First-principles data

| formula | symmetry | system | theory | remark | V_rel (q = -2, EF = VBM) [Å^3] | defect relaxation volume in charge state -2 at EF = E_CBM [Å^3] | sensitivity of the defect formation energy to biaxial tensile strain in the (001) plane, charge state -2, electron chemical potential at the VBM [meV/%] | strain derivative of the defect formation energy under uniaxial tension along [100], charge state -2, Fermi level at the VBM [meV/%] |
|---|---|---|---|---|---|---|---|---|
| o-HfO2 | Pca21 | Al_Hf-La_Hf, in its lowest form at each charge | DD-r2SCAN | not checked against measurements | 10.0 | 6.4 | -178 | -9 |